Simulation summary

amorphous InGaZnO4 of low density (5.24 g/cm³), Ga atom (bonded to 4 O; 2.76 Å from the defect) at interstitial H (charge -1; as H on metal; nearest metals Ga at 1.5 Å, Ga at 2.8 Å, Zn at 3.0 Å, Ga at 3.1 Å and Zn at 3.7 Å) by HSE06 on r²SCAN geometries (remark: such values missed their lab check; a learned potential made the glass; usually not the lowest form at this charge) → quadrupole coupling C_Q of ⁷¹Ga 14.8 MHz